Calculated properties

- CuAu-I ordered In0.5Ga0.5As, H interstitial next to a S dopant on an As site, In and Ga in alternate (001) planes (the real alloy is mostly random), charge 0, Cs symmetry, local vibrational mode: the 4th highest of 5: r²SCAN vibrational frequency in the harmonic approximation 285 cm-1, harmonic vibrational wavenumber after ³²S → ³⁴S isotopic substitution at the S atom of the defect 279 cm-1
- α-cristobalite SiO2(101) with 4.9 single silanols per nm², band of the O-H stretch of OH bonded to Hf and Si (one mode per cell) at the reacting site before the step O-HfCl(OH)2* + H2O → O-Hf(OH)3* + HCl (earlier: HfCl4 binds at O-H and loses Cl as HCl, then H2O replaces the grafted group's Cl with OH, releasing HCl (twice)), 1.6 nm² cell: GGA-PBEsol (remark: such values missed their lab check in r2SCAN+rVV10) vibrational frequency in the harmonic approximation 3528 cm-1
- W(110), with half a layer of O in threefold hollows (2×1), band of the C-H stretch of CH3 bonded to N (mixed with the symmetric C-H stretch of CH3 bonded to Si; the higher in wavenumber of 2 such; one mode per cell) at the reacting site after the step SiMe3(NMe2) → SiMe3* + NMe2*, 1.1 nm² cell: r2SCAN+rVV10 (remark: such values missed their lab check in r2SCAN+rVV10; the product may have lower forms) vibrational frequency in the harmonic approximation 2999 cm-1, ν_anh (Morse estimate) 2845 cm-1, harmonic frequency with H replaced by D 2187 cm-1
- cubic diamond (C), C interstitial next to Sn on a lattice site, charge -2, Cs symmetry, local vibrational mode: the highest of 6 found about its light atoms, mainly a stretch of C-C: HSE06 at r2SCAN's lattice (remark: the defect has a further local mode, which wasn't calculated) vibrational frequency in the harmonic approximation 1881 cm-1
- (0001) surface of β-Si3N4 bearing 6.0 NH2 and 6.0 NH per square nanometer, gain peak (mostly the N-H stretch of weakly hydrogen-bonded NH2 bonded to Hf and Si; the higher in wavenumber of 2 such) in the infrared difference spectrum (after less before, reacting groups only, field normal to the surface, 20 cm-1 line width) of the step N-H* + HfI4 → N-HfI3* + HI, simulation cell of 1.5 nm²: r2SCAN+rVV10 (remark: such values missed their lab check in r2SCAN+rVV10; the product may have lower forms) vibrational frequency in the harmonic approximation 3490 cm-1
- AlN(10-10) with OH and H coadsorbed one per site on all first-layer Al and N atoms respectively, band of the symmetric C-H stretch of CH3 bonded to N (5 modes per cell) at the reacting site after the step O-H* + Hf(NMe2)4 → O-Hf(NMe2)3* + HNMe2, simulation cell of 0.9 nm²: GGA-PBEsol (remark: the product may have lower forms) ω_harm (intensity-weighted mean) 2829 cm-1
- clean Si(001)-2×1, band of the skeletal bend at C bonded to four Si (mixed with the motion of the slab's own bonds; symmetric Si-C stretch of C bonded to four Si; one mode per cell) at the reacting site after the step Si2H6(g) → Si2H5* + H* (at the two atoms of one dimer (bare Si and bare C)), 2.4 nm² cell: r2SCAN+rVV10 (remark: the product may have lower forms) vibrational frequency in the harmonic approximation 595 cm-1
- hexagonal GaN, F interstitial next to a Ge dopant on a Ga site, charge 0, Cs symmetry, local vibrational mode: the 3rd highest of 8 found about its light atoms, mostly of atoms other than the defect's F: PBEsol at r2SCAN's lattice (remark: further local modes may be missing) vibrational frequency in the harmonic approximation 766 cm-1
- wurtzite ZnO in P63mc, N dopant on an O site next to a F dopant on an O site, charge +1, Cs symmetry, local vibrational mode: the only one: r²SCAN (remark: its lab check passed, but had no case like this) vibrational frequency in the harmonic approximation 635 cm-1, harmonic vibrational frequency with the defect's ¹⁴N replaced by ¹⁵N 617 cm-1
- cubic Y2O3, Si dopant on an Y site next to a N dopant on an O site, charge +2, C1 symmetry, local vibrational mode: the highest of 5, shared by the defect's Si and N: PBEsol at r2SCAN's lattice (remark: its lab check passed, but had no case like this) vibrational frequency in the harmonic approximation 853 cm-1
- zinc-blende ZnS(110) with 1 ML of H2S (one per surface Zn), one-third dissociated into SH and H, band of the rock of CH3 bonded to Si (mixed with the antisymmetric Si-C stretch of CH3 bonded to Si; the 3rd highest in wavenumber of 3 such; 2 modes per cell) at the reacting site after the step S-H* + SiMe3(NMe2) → S-SiMe3* + HNMe2, simulation cell of 1.2 nm²: r2SCAN+rVV10 (remark: the product may have lower forms) ω_harm (intensity-weighted mean) 689 cm-1, harmonic frequency with H replaced by D 537 cm-1
- Ir(111) (clean), band of the bend of IrH bonded to 9 Ir (the higher in wavenumber of 2 such; one mode per cell) at the reacting site before the step C5H5* + H* → CpH (earlier: CpH dissociates at a bond to H), simulation cell of 1.0 nm²: GGA-PBEsol (remark: such values missed their lab check in r2SCAN+rVV10) vibrational frequency in the harmonic approximation 461 cm-1